Computed values

Heusler MnNi2Sb (Fm-3m), (110) surface, 4.2 Å film | DFT (PBEsol) | work function: 4.4 eV
Al₂Ga₂PdGe (R3m, rhombohedral), (112̄0) face, 4.3 Å thick | DFT (PBEsol) | work function: 4.6 eV